1. α-cristobalite SiO2(101) with 4.9 single silanols per nm², reaction O-HfCl3* + Me2NNH2 → O-HfCl2(NHNMe2)* + HCl (co-reactant's ligand exchange; following O-H* + HfCl4 → O-HfCl3* + HCl; the grafted Hf is bonded to one O and one OH of the surface), 1.63 nm² cell: transition-state theory on RPBE//r2SCAN+rVV10 (remark: r2SCAN+rVV10 missed its lab check on barriers; a barrierless path may exist; a lower path may exist; the products lie above the transition state; the saddle may be that of another motion) log10 of the reaction rate per free site in s⁻¹ from the gas at 1 Torr and 100 °C -8.5, log10 of the reaction rate per free site in s⁻¹ from the gas at 1 Torr and 200 °C -6.4, log10 of the reaction rate per free site in s⁻¹ from the gas at 1 Torr and 300 °C -5.1, log10 of the reaction rate per free site in s⁻¹ from the gas at 1 Torr and 400 °C -4.1
2. NH2- and H-passivated Si(100)-2×1 with one of each per dimer, lined up on opposite sides of the dimer row, reaction N-H* + Si2Cl6 → N-Si(SiCl3)Cl2* + HCl (first ligand exchange; SiCl3 = trichlorosilyl), 1.18 nm² cell: transition-state theory on RPBE//r2SCAN+rVV10 (remark: r2SCAN+rVV10 missed its lab check on barriers; the products lie above the transition state) log10 of the reaction rate per free site (s⁻¹) from the gas phase at 1 Torr and 100 °C -20.6, log10 of the reaction rate per free site (s⁻¹) from the gas phase at 1 Torr and 200 °C -16.7, log10 of the reaction rate per free site (s⁻¹) from the gas phase at 1 Torr and 300 °C -14.1, log10 of the reaction rate per free site (s⁻¹) from the gas phase at 1 Torr and 400 °C -12.3